DFT results

Calculations on the reaction AlEt3 → AlEt2* + Et* (AlEt3 = triethylaluminium) at a full inhibitor layer of aniline (bound by aniline → C6H6N* + ½ H2; 2.6 per nm²) on clean (110) surface of molybdenum (1.54 nm² surface unit cell) with optB88-vdW//r2SCAN+rVV10 (remark: not checked against measurements; from a constrained structure, not a true saddle; the inhibitors move aside, over an unknown barrier; the true top may be higher) yield an energy of the transition state with respect to the separated reactants of 2.02 eV, a transition-state energy relative to the adsorbed state of 3.16 eV and an E_TS(inhibited) − E_TS(uninhibited), each at its best site of 4.09 eV. Calculations on the ligand transfer F* + Hacac → acac* + HF, which hands acac to a top Zn atom (originally bonded to 4 F and 1 O) on fluorinated ZnO(10-10) in the wurtzite structure, 11.9×10¹⁴ F/cm² (surface unit cell of 1.34 nm²) with transition-state theory on rev-vdW-DF2//r2SCAN+rVV10 (remark: r2SCAN+rVV10 missed its lab check on barriers; a higher saddle may lie on the way; the products lie above the transition state; the surface is metastable, as it has a lower form) yield a lg(k/s⁻¹) at 150 °C, reactant already adsorbed of 6.1, a lg(k/s⁻¹) at 250 °C, reactant already adsorbed of 7.3 and a lg(k/s⁻¹) at 350 °C, reactant already adsorbed of 8.1. With ωB97M-V/SMD//B3LYP-D4, we obtain for the third intermediate in the aqueous cleavage of the Si-O bond of SiF3-OSiH3 (a cluster model of SiO2) by H3PO4 (3 further explicit waters, etchant at 1 mol/L, associative path; at this point: adduct) a Si-O Wiberg bond order (bond to the leaving group) of 0.42, an IAO partial charge of the central Si of 1.96 e and an IAO partial charge of the leaving oxygen atom of -0.85 e. Calculations on gaseous PH(CF3)⁺ (rearranged, cation of: hydrido(trifluoromethyl)phosphorus) with ωB97M-V//ωB97X-D3(BJ) yield a spin multiplicity of the ground state of 1. Calculations on the band of the antisymmetric deformation of CH3 bonded to Si (2 modes per cell) at the reacting site after the step SiH3CH3(g) → SiH2CH3* + H* (at the two atoms of one dimer (bare Si and bare Si)) on clean (2 × 1) Si(001) surface (2.4 nm² supercell) with r2SCAN+rVV10 (remark: the product may have lower forms) yield a position of the band's lowest-lying mode in the harmonic approximation of 1436 cm-1 and a harmonic vibrational frequency of the band's highest mode of 1440 cm-1. Calculations on the reaction Zn (adatom) + Ga (top layer) → Zn (top layer) + Ga (adatom) (an adatom's exchange into the top layer) on clean GaP (110) facet (surface cell area 1.25 nm²) with RPBE//r2SCAN+rVV10 (remark: not checked against measurements) yield a Δ_rE of 0.15 eV and a ΔE_r (product at best site found) of -0.22 eV. Calculations on gaseous SiF2(OH)2 with PBE0-D3(BJ) yield a central-atom-to-ligand Si-F distance of 1.574 Å, a central-atom-to-ligand Si-O distance of 1.616 Å, an IAO charge on the central Si of 2.00 e and a Bader partial charge on the Si centre of 3.31 e. Calculations on rutile TiO2 with 1 Ti replaced by Al and 1 O by F in a supercell of 8 formula units ((110) layer lattice-matched by strain to SnO2, lowest in energy of the arrangements tried, space group P1, parent rutile cell axes with a ≤ b, single domain under constant strain at 0 K) with PBEsol (remark: the same calculation in r2SCAN+rVV10 missed its lab check; the cell is polar, so this may be a frozen ferroelectric's response; undoped rutile TiO2 comes out much too soft) yield a smallest principal component of the static permittivity tensor of 36.3, a middle principal value of the diagonalised static permittivity tensor of 39.4 and a highest principal value of the static permittivity tensor of 73.3. With r2SCAN ΔSCF on r2SCAN+rVV10 geometries, we obtain for a surface Co atom (bonded to 9 Co, and to O of the adsorbate; 0.1 Å above the adsorbate-free surface's top heavy atom; one of 3 alike) beside intact adsorbed O2 on pristine cobalt (0001) substrate (surface coverage 1.19 nm⁻²) (remark: at best metastable, as a reacted form is lower; about the mean of a spin-split line) an E_B(Co 2p3/2) − E_B(substrate Co 2p3/2) of -0.03 eV, a Co 2p3/2 CLS in the initial-state approximation, relative to the substrate peak of -0.08 eV and a Co 2p3/2 XPS shift due to final-state effects, measured from the substrate's own peak of 0.05 eV. Calculations on Ta(CH3NCH2)(N(CH3)2) adsorption on Al-terminated Al3Ta(110) with r2SCAN+rVV10//rev-vdW-DF2 (remark: the same calculation in rev-vdW-DF2 missed its lab check) yield a formation energy referenced to solid Ta and gas-phase CH4, NH3 and H2 of 3.07 eV. Calculations on the gas-phase reaction Co(CH2CHCH2)(CO)3 + CH3OH → Co(CH3O)(CO)3 + CH3CHCH2 with CCSD(T)//ωB97X-D3(BJ) (remark: the same calculation in ωB97M-V missed its lab check on transition metals' reaction enthalpies; a large T1 diagnostic) yield an enthalpy of reaction at 298 K of 93.0 kJ mol⁻¹. Calculations on B-doped 3C-SiC (F-43m) with 3.7% of the Si sites substituted (1.8×10²¹ cm⁻³) (periodic charge-neutral doping, pristine r2SCAN lattice constants, SOC not included) with TASK on r2SCAN geometries (remark: not checked against measurements) yield a number of free holes per dopant atom of 1. With r2SCAN, we obtain for the bcc Mo(110)/2-atomic-layer hcp Ti(0001)/bcc Mo(110) sandwich (listed bottom to top, 15:14:15 surface-cell match, strain ≤ 0.9%, close-packed rows parallel) (remark: an idealized interface; a layer is distorted or partly rebuilt) an interplanar spacing across the interface between Ti and the upper Mo of 2.24 Å and a smallest Ti–Mo nearest-neighbor distance at the interface with the upper Mo of 2.63 Å. Calculations on trisilylamine adsorbed on bare Cu2O(111) (coverage 0.81 per nm², reacted: split into Si3NH8 (on Cu and O) and H (on Cu), 1 Si-H bond opened) with HSE06-D3//r2SCAN+rVV10 (remark: not checked against measurements; the surface is metastable, as it has a lower form; other products may be lower) yield a reactive adsorption energy from the gas (negative if exothermic) of -3.40 eV. With ωB97X-D3(BJ), we obtain for gaseous SiH(SH)⁺ (doublet, cation of: hydrido(sulfanyl)silicon) a net atomic charge of silicon in the Hirshfeld scheme of 0.68 e, a partial charge (Hirshfeld) of the lone H on central Si of 0.04 e, a hydrosulphide ligand charge (Hirshfeld) of 0.28 e, a Hirshfeld spin population ρ_spin(Si) of 0.75, a Hirshfeld ρ_s of the terminal H at the central Si of 0.10 and a Hirshfeld spin population on the sulfanyl ligand of 0.14. Calculations on the etch step (*O)2Si(OH)2 + HF(g) → (*O)SiF(OH)2 + *OH (HF breaking the Si-O back bond; once the site has reacted with 1 H2O) on a-SiO2 with 4.1 surface OH sites per nm² (initial d(Si-O) = 1.61, 1.63, 1.63, 1.63 Å at the reacting Si, 1.63 Å bond broken, cell area 1.45 nm²) with transition-state theory on rev-vdW-DF2//r2SCAN+rVV10 (remark: r2SCAN+rVV10 missed its lab check on barriers; one patch of a glass that a learned potential made; one site of one small amorphous model; the surface is metastable, as it has a lower form) yield a log₁₀[r(1 Torr, 25 °C)/s⁻¹] for reaction from the gas phase (r per free site) of -9.1, a log₁₀[r(1 Torr, 250 °C)/s⁻¹] for reaction from the gas phase (r per free site) of -4.3, a log₁₀[r(1 Torr, 600 °C)/s⁻¹] for reaction from the gas phase (r per free site) of -1.8, a log10 of the rate constant in s⁻¹ for passage from the adsorbed state through the TS at 25 °C of -8.3, a log10 of the rate constant in s⁻¹ for passage from the adsorbed state through the TS at 250 °C of 0.4 and a log10 of the rate constant in s⁻¹ for passage from the adsorbed state through the TS at 600 °C of 4.9.